{"formula": "Ga₈Te₃S₅", "sg": "P1", "case": "Se replacing S (site 4 of 5), 1 out of 10", "xc": "rVV10", "substitution energy E_sub [eV]": 0.3}